r²SCAN run on a-InGaZnO4 obtained at a quenching rate of 270 K ps⁻¹, Ga atom (bonded to 4 O; 3.01 Å from the defect) at an O vacancy (charge 0; the missing O was bonded to 1 In and 2 Ga; nearest metals Ga at 1.7 Å, In at 2.0 Å, Ga at 2.1 Å, Ga at 3.0 Å and Zn at 3.3 Å) (remark: such values missed their lab check; a learned potential made the glass; the sign means little, as η is near 1) finished: ⁷¹Ga quadrupolar coupling constant C_Q = 20.4 MHz, quadrupole asymmetry parameter η = 0.94